{"formula": "Mg4Se3O5", "sg": "R3", "xc": "PBEsol", "remark": "doubtful: the cell and its end members may not have kept one structure", "ΔH_mix relative to MgO2 (Pa-3) and MgSe2 (Pa-3) [meV per atom]": 87.03}